Calculated properties

bare W(110) surface, one impact of a neutral 15 eV Ar atom, normal impact on a slab at 0 K, aimed 0.1 Å off center in the widest gap between top atoms, with top W atoms 1.57 and 1.73 Å off the incident axis, signed depth from the topmost host atom, negative outward
functional: r²SCAN molecular dynamics
remark: one trajectory, not a mean
potential energy change at 1.3 fs: -0.03 eV
potential energy change at 8.9 fs: 0.04 eV
potential energy change at 16.6 fs: 0.46 eV
potential energy change at 24.5 fs: 1.81 eV
potential energy change at 33 fs: 5.31 eV
potential energy change at 44.5 fs: 12.20 eV

p(2×2)-reconstructed Si(100) slab (initially adsorbate-free, tilted dimers) with Cl added at a surface density of 10.2 nm⁻², recoil ejection of SiCl3 from the surface, single trajectory, recoil energy 3.347 eV, whole SiCl<sub>3</sub> group kicked along the outward surface normal, 1 Si–Si bond to the surface, group's Si atom 1.03 Å below the topmost atom, 1.18 nm² cell, 0 K
functional: r²SCAN molecular dynamics
potential energy change at 23.68 fs: 0.50 eV
potential energy change at 55.48 fs: 1.49 eV
potential energy change at 91.25 fs: 2.32 eV
potential energy change at 158.82 fs: 2.80 eV